According to PBEsol+SOC, a slab model of the (101̄0) surface of MgLaCu₂ (≈8 Å thick, Cu → Co substitution at the outermost Cu sites) has a work function of 3.1 eV.